We ran r2SCAN meta-GGA on SrRu₂O₄ (space group I4₁md, #109) and found that its volume per atom is 14 Å^3/atom.